Computed values

compound & case & theory & remark & charge state of lowest formation energy over the whole Si band gap [e] \\
\hline
oxygen vacancy (V_O) in the vicinity of the SiO$_2$/Si(111) interface & a-SiO$_2$ side, 0.6 Å from interface 1, site with 2 Si nearest neighbors & r2SCAN & one site in one model; shallow levels aren't counted & 0.00 \\
O vacancy with added H and F near the interface of Si4O5N2 on Si(001) & depth in a-Si$_4$O$_5$N$_2$ = 0.3 Å, relative to interface 1 & TASK & one site in one model; shallow levels aren't counted; its depth differs with its charge & 0.00 \\
interstitial O near the interface of Si2N2O on Si(001) & 4.4 Å into the amorphous Si2N2O from interface 1, bonded to 2 Si at charge 0, bonded to 3 Si at charge -2 & HISS & one site in one model; shallow levels aren't counted; includes a wider rearrangement of the stack & 0.00 \\
O vacancy near the interface of HfO$_2$/SiO$_2$ on the Si(001) substrate & a-SiO$_2$, 2.3 Å from interface 3, the 2nd SiO$_2$/HfO$_2$ interface, site with 2 Si neighbours & HSE06 & one site in one model; shallow levels aren't counted & 0.00 \\